Calculated properties

When hexagonal Ru2Zr2AsP in #174 is calculated with PBE, the near-Fermi-level density of states (DOS, window half-width ≈ 0.4 eV) is 0.497 states/eV per atom.
When orthorhombic Ni3Co2Si10 in #71 is calculated with r2SCAN (remark: doubtful: the average over energy may be far from the value at the Fermi level itself, and can even change the other way), the near-Fermi-level density of states (DOS, window half-width ≈ 0.4 eV) is 0.145 states/eV per atom.